Computed values

tetragonal V₈Zn [I4/mmm], Cr_V (next to 12 V and 2 Zn), on 1 of 24 sublattice sites
functional: r2SCAN meta-GGA
a-axis lattice constant: 8.821 angstrom
cell length c: 3.065 angstrom
mean dopant-site bond length (CN = 14): 2.739 angstrom
atomic volume change ΔΩ/Ω_0: -0.600 %